LAK run on CsCl-type MgTl, relaxed using the r2SCAN functional finished: areal ballistic conductance for transport normal to the (001) plane = 0.774 ×10¹⁵ S/m², areal ballistic conductance for transport normal to the (110) plane = 0.854 ×10¹⁵ S/m², areal ballistic conductance for transport normal to the (111) plane = 0.896 ×10¹⁵ S/m²
GGA-PBEsol run on S6 Sn1 Ta3 [P6_3/mcm], relaxed using the r2SCAN functional finished: areal ballistic conductance for transport normal to the (0001) plane = 0.0604 ×10¹⁵ S/m², areal ballistic conductance for transport normal to the (10-10) plane = 0.251 ×10¹⁵ S/m², areal ballistic conductance for transport normal to the (11-20) plane = 0.252 ×10¹⁵ S/m², areal ballistic conductance for transport normal to the (10-11) plane = 0.238 ×10¹⁵ S/m²
r²SCAN run on antiperovskite La3InN [Pm-3m], r2SCAN structure (remark: without dispersion, so weakly bound layers or chains may lie too far apart) finished: areal ballistic conductance for transport normal to the (001) plane = 0.285 ×10¹⁵ S/m², areal ballistic conductance for transport normal to the (110) plane = 0.304 ×10¹⁵ S/m², areal ballistic conductance for transport normal to the (111) plane = 0.314 ×10¹⁵ S/m²
LAK run on LaAl4 [I4/mmm], r2SCAN structure finished: areal ballistic conductance for transport normal to the (001) plane = 0.629 ×10¹⁵ S/m², areal ballistic conductance for transport normal to the (100) plane = 0.515 ×10¹⁵ S/m², areal ballistic conductance for transport normal to the (110) plane = 0.519 ×10¹⁵ S/m², areal ballistic conductance for transport normal to the (101) plane = 0.522 ×10¹⁵ S/m², areal ballistic conductance for transport normal to the (111) plane = 0.525 ×10¹⁵ S/m²
r²SCAN run on Hf5 Ni1 Sb3 [P6_3/mcm], relaxed using the r2SCAN functional finished: areal ballistic conductance for transport normal to the (0001) plane = 0.607 ×10¹⁵ S/m², areal ballistic conductance for transport normal to the (10-10) plane = 0.275 ×10¹⁵ S/m², areal ballistic conductance for transport normal to the (11-20) plane = 0.275 ×10¹⁵ S/m², areal ballistic conductance for transport normal to the (10-11) plane = 0.511 ×10¹⁵ S/m²
r²SCAN run on Au3 K2 [Immm], structure optimized with r2SCAN, axes chosen so that c > b > a finished: areal ballistic conductance for transport normal to the (001) plane = 0.128 ×10¹⁵ S/m², areal ballistic conductance for transport normal to the (100) plane = 0.289 ×10¹⁵ S/m², areal ballistic conductance for transport normal to the (010) plane = 0.301 ×10¹⁵ S/m², areal ballistic conductance for transport normal to the (110) plane = 0.337 ×10¹⁵ S/m², areal ballistic conductance for transport normal to the (101) plane = 0.278 ×10¹⁵ S/m², areal ballistic conductance for transport normal to the (011) plane = 0.281 ×10¹⁵ S/m²
LAK run on CoSn-type RhPb (remark: not checked against measurements; the lattice has imaginary phonons at 295 K in one or more functionals) finished: areal ballistic conductance for transport normal to the (0001) plane = 0.839 ×10¹⁵ S/m², areal ballistic conductance for transport normal to the (10-10) plane = 0.243 ×10¹⁵ S/m², areal ballistic conductance for transport normal to the (11-20) plane = 0.248 ×10¹⁵ S/m², areal ballistic conductance for transport normal to the (10-11) plane = 0.639 ×10¹⁵ S/m², mean ballistic G/A, averaged over all planes = 0.485 ×10¹⁵ S/m²
GGA-PBEsol run on Mo2Ni6P3 [Pmmn], r2SCAN structure, axes a < c < b finished: areal ballistic conductance for transport normal to the (001) plane = 0.321 ×10¹⁵ S/m², areal ballistic conductance for transport normal to the (100) plane = 0.406 ×10¹⁵ S/m², areal ballistic conductance for transport normal to the (010) plane = 0.289 ×10¹⁵ S/m², areal ballistic conductance for transport normal to the (110) plane = 0.400 ×10¹⁵ S/m², areal ballistic conductance for transport normal to the (101) plane = 0.392 ×10¹⁵ S/m², areal ballistic conductance for transport normal to the (011) plane = 0.321 ×10¹⁵ S/m²
LAK run on titanium phosphide [P6_3/mmc], relaxed using the r2SCAN functional finished: areal ballistic conductance for transport normal to the (0001) plane = 0.268 ×10¹⁵ S/m², areal ballistic conductance for transport normal to the (10-10) plane = 0.355 ×10¹⁵ S/m², areal ballistic conductance for transport normal to the (11-20) plane = 0.367 ×10¹⁵ S/m², areal ballistic conductance for transport normal to the (10-11) plane = 0.353 ×10¹⁵ S/m²
HSE run on V3B4 [Immm], r2SCAN structure, axes a < b < c finished: areal ballistic conductance for transport normal to the (001) plane = 0.692 ×10¹⁵ S/m², areal ballistic conductance for transport normal to the (100) plane = 0.844 ×10¹⁵ S/m², areal ballistic conductance for transport normal to the (010) plane = 0.751 ×10¹⁵ S/m², areal ballistic conductance for transport normal to the (110) plane = 0.764 ×10¹⁵ S/m², areal ballistic conductance for transport normal to the (101) plane = 0.838 ×10¹⁵ S/m², areal ballistic conductance for transport normal to the (011) plane = 0.747 ×10¹⁵ S/m²
r²SCAN run on Au2 Ga2 Sr1 [P4/nmm], relaxed using the r2SCAN functional finished: areal ballistic conductance for transport normal to the (001) plane = 0.304 ×10¹⁵ S/m², areal ballistic conductance for transport normal to the (100) plane = 0.650 ×10¹⁵ S/m², areal ballistic conductance for transport normal to the (110) plane = 0.611 ×10¹⁵ S/m², areal ballistic conductance for transport normal to the (101) plane = 0.622 ×10¹⁵ S/m², areal ballistic conductance for transport normal to the (111) plane = 0.597 ×10¹⁵ S/m²
r²SCAN run on Ca1 O4 Pd3 [Pm-3n], relaxed using the r2SCAN functional (remark: it has a gap, or nearly one, in some functional, so may be no metal) finished: areal ballistic conductance for transport normal to the (001) plane = 0.0667 ×10¹⁵ S/m², areal ballistic conductance for transport normal to the (110) plane = 0.0688 ×10¹⁵ S/m², areal ballistic conductance for transport normal to the (111) plane = 0.0693 ×10¹⁵ S/m²
LAK run on Hg1 Mg2 [Pnma], r²SCAN meta-GGA geometry, axes labelled c, a, b from longest to shortest finished: areal ballistic conductance for transport normal to the (111) plane = 0.603 ×10¹⁵ S/m²
r²SCAN run on Ir3 Lu2 Si5 [Ibam], r²SCAN meta-GGA geometry, axes labelled b, a, c from longest to shortest finished: areal ballistic conductance for transport normal to the (111) plane = 0.273 ×10¹⁵ S/m²
LAK run on CoSn-type NiIn, relaxed using the r2SCAN functional finished: areal ballistic conductance for transport normal to the (0001) plane = 0.904 ×10¹⁵ S/m², areal ballistic conductance for transport normal to the (10-10) plane = 0.300 ×10¹⁵ S/m², areal ballistic conductance for transport normal to the (11-20) plane = 0.300 ×10¹⁵ S/m², areal ballistic conductance for transport normal to the (10-11) plane = 0.696 ×10¹⁵ S/m²
r²SCAN + spin-orbit coupling run on LaPdIn2 [Cmcm], r2SCAN structure, axes a < c < b finished: areal ballistic conductance for transport normal to the (111) plane = 0.415 ×10¹⁵ S/m²
TASK run on In3 Mg1 [Pm-3m] (remark: not checked against measurements) finished: areal ballistic conductance for transport normal to the (001) plane = 0.715 ×10¹⁵ S/m², areal ballistic conductance for transport normal to the (110) plane = 0.740 ×10¹⁵ S/m², areal ballistic conductance for transport normal to the (111) plane = 0.723 ×10¹⁵ S/m², mean ballistic G/A, averaged over all planes = 0.730 ×10¹⁵ S/m²
r²SCAN run on In3 Pd5 [Pbam], r²SCAN meta-GGA geometry, axes labelled b, a, c from longest to shortest finished: areal ballistic conductance for transport normal to the (001) plane = 0.505 ×10¹⁵ S/m², areal ballistic conductance for transport normal to the (100) plane = 0.466 ×10¹⁵ S/m², areal ballistic conductance for transport normal to the (010) plane = 0.467 ×10¹⁵ S/m², areal ballistic conductance for transport normal to the (110) plane = 0.451 ×10¹⁵ S/m², areal ballistic conductance for transport normal to the (101) plane = 0.487 ×10¹⁵ S/m², areal ballistic conductance for transport normal to the (011) plane = 0.505 ×10¹⁵ S/m²
GGA-PBEsol run on NbGa3 [I4/mmm], r2SCAN structure finished: areal ballistic conductance for transport normal to the (001) plane = 0.174 ×10¹⁵ S/m², areal ballistic conductance for transport normal to the (100) plane = 0.148 ×10¹⁵ S/m², areal ballistic conductance for transport normal to the (110) plane = 0.146 ×10¹⁵ S/m², areal ballistic conductance for transport normal to the (101) plane = 0.159 ×10¹⁵ S/m², areal ballistic conductance for transport normal to the (111) plane = 0.153 ×10¹⁵ S/m²
r²SCAN run on Heusler Ni2ZrAl, relaxed using the r2SCAN functional (remark: the lattice has imaginary phonons at 295 K in one or more functionals) finished: areal ballistic conductance for transport normal to the (001) plane = 0.701 ×10¹⁵ S/m², areal ballistic conductance for transport normal to the (110) plane = 0.783 ×10¹⁵ S/m², areal ballistic conductance for transport normal to the (111) plane = 0.849 ×10¹⁵ S/m²
r²SCAN + spin-orbit coupling run on Ga2 Ta3 [P4/mbm], relaxed using the r2SCAN functional finished: areal ballistic conductance for transport normal to the (001) plane = 0.548 ×10¹⁵ S/m², areal ballistic conductance for transport normal to the (100) plane = 0.300 ×10¹⁵ S/m², areal ballistic conductance for transport normal to the (110) plane = 0.285 ×10¹⁵ S/m², areal ballistic conductance for transport normal to the (101) plane = 0.497 ×10¹⁵ S/m², areal ballistic conductance for transport normal to the (111) plane = 0.462 ×10¹⁵ S/m²
LAK run on Ca1 Cd2 [Imma], structure optimized with r2SCAN, axes chosen so that c > b > a finished: areal ballistic conductance for transport normal to the (111) plane = 0.506 ×10¹⁵ S/m²
LAK run on Nb1 P1 Se1 [Immm], structure optimized with r2SCAN, axes chosen so that c > b > a finished: areal ballistic conductance for transport normal to the (001) plane = 0.185 ×10¹⁵ S/m², areal ballistic conductance for transport normal to the (100) plane = 0.300 ×10¹⁵ S/m², areal ballistic conductance for transport normal to the (010) plane = 0.318 ×10¹⁵ S/m², areal ballistic conductance for transport normal to the (110) plane = 0.324 ×10¹⁵ S/m², areal ballistic conductance for transport normal to the (101) plane = 0.293 ×10¹⁵ S/m², areal ballistic conductance for transport normal to the (011) plane = 0.309 ×10¹⁵ S/m²
r²SCAN + spin-orbit coupling run on Cd1 Pb3 Zr5 [P6_3/mcm], relaxed using the r2SCAN functional finished: areal ballistic conductance for transport normal to the (0001) plane = 0.475 ×10¹⁵ S/m², areal ballistic conductance for transport normal to the (10-10) plane = 0.184 ×10¹⁵ S/m², areal ballistic conductance for transport normal to the (11-20) plane = 0.187 ×10¹⁵ S/m², areal ballistic conductance for transport normal to the (10-11) plane = 0.403 ×10¹⁵ S/m²